Simulation summary

When a neutral vacancy on the lanthanum sublattice in LaNi2Al3 (#191) (36-atom supercell, elemental reference states) is calculated with DFT-PBEsol, the formation energy E_f is 4.6 eV.
We ran MACE-MPA-0 (machine-learned potential) on the neutral nitrogen interstitial in Fe6Al2B (#189) (27-atom supercell, elemental reference states) and found that its formation energy E_f is 0.0 eV.
We ran rMS-RPBEl on a neutral vacancy on the niobium sublattice in Ti2NbRh3 (#123) (24-atom supercell, elemental reference states) (remark: doubtful: it includes the strain energy of another functional's geometry) and found that its formation energy E_f is 2.2 eV.
When a neutral antimony-on-indium antisite (site 1 of 2) in Pd12In3Sb (#123) (32-atom supercell, elemental reference states) is calculated with DFT-PBEsol, the formation energy E_f is -0.2 eV.